First-principles data

r2SCAN+U run on CsMnSiO4 (space group R-3m) (remark: the magnetic order is undecided) finished: net spin moment = 0.57 μB/atom
r2SCAN meta-GGA run on Ti2SnN (space group R-3m) finished: net spin moment = 0.00 μB/atom
r2SCAN+U run on MnRu2O6 (space group P-31m) finished: net spin moment = 0.11 μB/atom
r2SCAN+rVV10 run on K2TcBr6 (space group P4/mnc) finished: net spin moment = 0.00 μB/atom
r2SCAN+rVV10 run on COS (space group R3m) finished: net spin moment = 0.00 μB/atom
r2SCAN meta-GGA run on MoOs3Si2 (space group P4/mmm) finished: net spin moment = 0.00 μB/atom
r2SCAN meta-GGA run on Be(BF4)2 (space group Cc) finished: net spin moment = 0.00 μB/atom
r2SCAN meta-GGA run on BaPb(CO3)2 (space group Pmn21) finished: net spin moment = 0.00 μB/atom
r2SCAN meta-GGA run on Li2Mn5Ga5 (space group P4/mmm) finished: net spin moment = 0.33 μB/atom
HSEsol run on CsRbNaSb (space group P-3m1) finished: net spin moment = 0.00 μB/atom
r2SCAN meta-GGA run on Ra(N3)2 (space group P21/m) finished: net spin moment = 0.00 μB/atom
r2SCAN+U run on Mn4NF5 (space group P-1) finished: net spin moment = 0.00 μB/atom
r2SCAN+rVV10 run on Ni2CuZn (space group I4/mmm) finished: net spin moment = 0.00 μB/atom
r2SCAN meta-GGA run on Cu2NiCo3S8 (space group R3m) finished: net spin moment = 0.00 μB/atom
r2SCAN meta-GGA run on Rb2TeO3 (space group P-3) finished: net spin moment = 0.00 μB/atom
DFT (PBE) run on CaSc3ZrSi5 (space group Ama2) finished: net spin moment = 0.00 μB/atom
r2SCAN meta-GGA run on Y2Co17C (space group C2/m) finished: net spin moment = 1.43 μB/atom
r2SCAN meta-GGA run on NaLiS (space group P4/nmm) finished: net spin moment = 0.00 μB/atom
r2SCAN+rVV10 run on K3HTeO5 (space group P1) finished: net spin moment = 0.00 μB/atom
r2SCAN meta-GGA run on TlPtF3 (space group Pm-3m) finished: net spin moment = 0.00 μB/atom
r2SCAN+rVV10 run on ZnBeTe2 (space group P-4m2) finished: net spin moment = 0.00 μB/atom
r2SCAN+rVV10 run on NbSiS2Br6 (space group P-1) finished: net spin moment = 0.00 μB/atom
r2SCAN+U run on LiSrVF6 (space group P-31c) (remark: the magnetic order is undecided) finished: net spin moment = 0.22 μB/atom
r2SCAN meta-GGA run on PdXe2F2 (space group I4/mmm) finished: net spin moment = 0.02 μB/atom